Relaxed structures from a DFT study of these cases:
- RuO4 adsorbed on a full inhibitor layer of benzaldehyde (bound by benzaldehyde → benzaldehyde*; 2.2 per nm²) on bare TiN(100)
- the reaction RuO4 → RuO3* + O* at a full inhibitor layer of benzaldehyde (bound by benzaldehyde → benzaldehyde*; 2.2 per nm²), less one molecule per cell, on bare TiN(100)

They can include metastable forms and reference structures, such as a clean host or a free molecule. Learned potentials proposed many of the starting structures, and made any amorphous part.

A slab (C21H18N80O7RuTi80), relaxed in r2SCAN+rVV10 with the first 80 atoms held:
207
Lattice="13.3585 0 0 0 13.3585 0 0 0 22.5" pbc="T T F"
N 0 0 6
N 6.679 0 6
Ti 4.676 0.668 6
Ti 11.355 0.668 6
N 2.672 1.336 6
N 9.351 1.336 6
Ti 0.668 2.004 6
Ti 7.347 2.004 6
N 5.343 2.672 6
N 12.023 2.672 6
Ti 3.34 3.34 6
Ti 10.019 3.34 6
N 1.336 4.008 6
N 8.015 4.008 6
Ti 6.011 4.676 6
Ti 12.691 4.676 6
N 4.008 5.343 6
N 10.687 5.343 6
Ti 2.004 6.011 6
Ti 8.683 6.011 6
N 0 6.679 6
N 6.679 6.679 6
Ti 4.676 7.347 6
Ti 11.355 7.347 6
N 2.672 8.015 6
N 9.351 8.015 6
Ti 0.668 8.683 6
Ti 7.347 8.683 6
N 5.343 9.351 6
N 12.023 9.351 6
Ti 3.34 10.019 6
Ti 10.019 10.019 6
N 1.336 10.687 6
N 8.015 10.687 6
Ti 6.011 11.355 6
Ti 12.691 11.355 6
N 4.008 12.023 6
N 10.687 12.023 6
Ti 2.004 12.691 6
Ti 8.683 12.691 6
Ti 0 0 8.112
Ti 6.679 0 8.112
N 4.676 0.668 8.112
N 11.355 0.668 8.112
Ti 2.672 1.336 8.112
Ti 9.351 1.336 8.112
N 0.668 2.004 8.112
N 7.347 2.004 8.112
Ti 5.343 2.672 8.112
Ti 12.023 2.672 8.112
N 3.34 3.34 8.112
N 10.019 3.34 8.112
Ti 1.336 4.008 8.112
Ti 8.015 4.008 8.112
N 6.011 4.676 8.112
N 12.691 4.676 8.112
Ti 4.008 5.343 8.112
Ti 10.687 5.343 8.112
N 2.004 6.011 8.112
N 8.683 6.011 8.112
Ti 0 6.679 8.112
Ti 6.679 6.679 8.112
N 4.676 7.347 8.112
N 11.355 7.347 8.112
Ti 2.672 8.015 8.112
Ti 9.351 8.015 8.112
N 0.668 8.683 8.112
N 7.347 8.683 8.112
Ti 5.343 9.351 8.112
Ti 12.023 9.351 8.112
N 3.34 10.019 8.112
N 10.019 10.019 8.112
Ti 1.336 10.687 8.112
Ti 8.015 10.687 8.112
N 6.011 11.355 8.112
N 12.691 11.355 8.112
Ti 4.008 12.023 8.112
Ti 10.687 12.023 8.112
N 2.004 12.691 8.112
N 8.683 12.691 8.112
N 0.005 0.003 10.234
Ti 4.653 0.661 10.234
Ti 11.388 0.67 10.241
N 2.67 1.339 10.238
N 9.363 1.335 10.249
Ti 7.355 2.005 10.193
N 5.333 2.671 10.25
N 12.025 2.664 10.236
Ti 3.294 3.312 10.224
Ti 10.039 3.342 10.23
N 1.326 4.004 10.237
N 8.022 4.005 10.25
Ti 12.686 4.642 10.249
Ti 6.017 4.672 10.227
N 4.002 5.337 10.242
Ti 1.981 5.974 10.226
Ti 8.698 5.987 10.206
N 6.68 6.677 10.234
Ti 11.347 7.318 10.226
Ti 4.663 7.365 10.212
N 2.661 8.013 10.25
N 9.352 8.017 10.24
Ti 0.657 8.681 10.24
Ti 7.338 8.688 10.227
N 5.344 9.358 10.236
Ti 3.364 10.045 10.22
Ti 10.05 10.036 10.217
N 1.339 10.695 10.247
N 8.017 10.69 10.237
Ti 5.998 11.366 10.226
Ti 12.683 11.386 10.224
Ti 2 12.735 10.238
Ti 8.703 12.689 10.224
N 6.678 0.002 10.258
Ti 0.672 2.008 10.313
N 10.689 5.335 10.279
N 13.351 6.667 10.253
N 12.027 9.35 10.254
N 4.005 12.03 10.271
N 10.692 12.03 10.271
N 7.344 2.001 12.234
Ti 4.024 5.356 12.227
Ti 6.668 6.693 12.22
Ti 13.332 6.701 12.249
Ti 9.352 8.019 12.227
Ti 1.357 10.657 12.226
Ti 8.017 10.678 12.223
Ti 6.699 0.016 12.305
N 11.325 0.646 12.326
Ti 9.316 1.331 12.293
N 0.655 2.001 12.312
Ti 5.374 2.686 12.26
N 10.021 3.309 12.26
N 3.375 3.369 12.31
Ti 7.967 3.988 12.35
N 12.659 4.71 12.335
N 8.66 6.053 12.254
N 4.666 7.349 12.321
Ti 2.673 8.012 12.258
Ti 5.346 9.331 12.275
Ti 12.026 9.335 12.292
N 3.343 10.008 12.288
N 10.011 9.999 12.295
N 12.711 11.344 12.337
N 6.041 11.36 12.344
N 2.023 12.664 12.3
N 8.677 12.678 12.318
N 4.693 0.67 12.352
N 6.004 4.697 12.373
N 2.005 6.027 12.354
N 11.329 7.328 12.358
N 0.675 8.683 12.386
N 7.356 8.683 12.377
Ti 4.037 12.033 12.467
Ti 10.68 12.027 12.455
Ti 10.637 5.327 12.559
Ti 2.726 1.347 12.7
Ti 11.973 2.675 12.661
Ti 1.355 4.064 12.708
Ti 0.01 13.286 12.69
Ru 0.787 2.053 14.292
O 10.041 4.985 14.35
O 0.131 0.101 14.405
O 2.711 1.429 14.444
O 12.172 2.631 14.383
O 3.962 11.825 14.399
O 10.527 11.815 14.38
O 1.377 4.003 14.452
C 8.762 4.619 14.556
H 12.498 10.236 14.663
C 9.043 2.11 14.813
C 8.259 3.326 14.794
H 8.079 5.444 14.792
H 5.822 10.173 14.846
C 7.009 0.735 14.878
C 8.417 0.875 14.887
H 10.122 2.186 14.921
C 6.236 1.915 15.022
C 6.834 3.157 14.985
H 0.131 7.961 14.962
C 5.149 9.33 14.973
C 11.883 9.386 14.954
C 3.238 10.894 14.953
H 9.049 13.357 14.973
H 6.228 4.045 15.132
H 6.718 7.877 15.117
C 9.933 10.892 15.076
H 6.547 13.128 15.071
H 5.164 1.832 15.194
C 5.645 8.042 15.173
C 12.447 8.133 15.208
C 3.761 9.595 15.156
H 2.199 11.132 15.214
C 10.529 9.634 15.315
C 4.791 6.977 15.448
C 2.909 8.495 15.424
C 3.41 7.21 15.546
H 8.943 11.111 15.496
H 5.186 5.981 15.607
H 1.853 8.689 15.579
H 2.735 6.381 15.738
C 11.702 7.105 15.767
H 12.14 6.128 15.927
C 9.788 8.578 15.9
C 10.364 7.343 16.114
H 8.761 8.764 16.199
H 9.782 6.544 16.557
